DFT results

GGA-PBEsol gives InAl2P3 (indium aluminum phosphide) [Cc] a formation energy of -0.45 eV/atom.
MACE-MPA-0 (machine-learned potential) gives Zr2Ti2N3 [C2/m] a formation energy of -1.59 eV/atom.
TM gives Sc6Zr2O (scandium zirconium oxide) [C2/m] (remark: doubtful: it includes the strain energy of another functional's geometry) a formation energy of -0.64 eV/atom.
When Ca2Al2O5 (phase not stated) is measured, the formation enthalpy is -704 kcal/mol, or -3.39 eV/atom (298 K). HSE predicts that brownmillerite Ca2Al2O5 has a formation energy of -3.16 eV/atom.